Formula, Space group, Functional, Shear modulus [GPa], Young's modulus [GPa], lab value
OsTc7N4, R3m, r²SCAN, 191, 489, -
KBaCu2Sb2, P4mm, r2SCAN+rVV10, 17, 45, -
Sc2TiC3, P-3m1, r²SCAN, 108, 272, -
MnRuAl3, I4mm, r²SCAN, 89, 221, -
monoclinic Au1 Cu1 Na2 O4, P2/m, r2SCAN+U, 32, 84, -
ErIrBe4, F-43m, r²SCAN, 68, 177, -
hexagonal O1 Sn3 Zr5, P6_3/mcm, r²SCAN, 67, 172, -
SrLa3Te4, Pm-3m, r²SCAN, 27, 69, -
tetragonal Mg1 N2 Ti1, I-42d, r2SCAN+rVV10, 64, 169, -
BiS2, C2/m, r2SCAN+rVV10, 12, 31, -
cubic Ge1 Si7, P-43m, r²SCAN, 67, 163, -
orthorhombic Ca1 Sn4, Cmcm, r²SCAN, 15, 40, -
Cs4BaSr3As4O12, R3, r²SCAN, 11, 30, -
tetragonal Cd1 Hg2 Te4 Zn1, P-42m, r2SCAN+rVV10, 15, 42, -
cubic Ca1 Mg1 Sn1, F-43m, r²SCAN, 26, 64, -
rhombohedral YOF, -, r2SCAN+rVV10, 71, 185, -
WC-type CrC, -, r²SCAN, 256, 622, -
cubic B12 Ta1, Fm-3m, r²SCAN, 201, 475, -
SrYZr2N4, R-3m, r²SCAN, 134, 324, -
tetragonal Be1 Ni1 O2, P4_2/mmc, r²SCAN, 102, 264, -
rutile GeO2, P4_2/mnm, r2SCAN+rVV10, 150, 376, "shear modulus = 150.8 GPa (rutile structure, 298 K, isotropic average), Young's modulus = 378 GPa (tetragonal, isotropic average)"
NaV4O9, Pc, r2SCAN+U, 39, 94, -
YBiTe, P4/nmm, r2SCAN+rVV10, 36, 91, -
monoclinic Li4 Mo1 O5, C2/c, r2SCAN+U, 42, 106, -
monoclinic F1 Ni2 O4 V1, C2/c, r2SCAN+U, 37, 99, -
triclinic Cu2 O12 Ta2 Ti2 Zn1, P1, r2SCAN+U, 74, 193, -
rhombohedral C1 Nb2 Rh1, R-3m, GGA-PBEsol, 92, 245, -
monoclinic As3 Ga1 In2 Mg3 Se3, Pm, r²SCAN, 24, 62, -
LiNb2O4, P-3m1, r²SCAN, 49, 125, -
orthorhombic Co1 O4 Rh2, Pnma, r2SCAN+U, 70, 187, -
Mg2InSbTe2, Pmn21, r2SCAN+rVV10, 15, 41, -
monoclinic O3 V2, C2/c, r2SCAN+U, 98, 255, "O3 V2 (α-Al2O3 type (trigonal), R-3c): shear modulus = 81.2 GPa (single crystal, 298 K, Hill average, ultrasonic pulse)"